DFT results

BaTaO₃ in Pm-3m | DFT (PBEsol) (remark: doubtful) | DOS near E_F (about ±0.4 eV) 0.259 states/eV per atom
RuCoIr2Si8 in Cmmm | DFT (PBEsol) | DOS near E_F (about ±0.4 eV) 0.422 states/eV per atom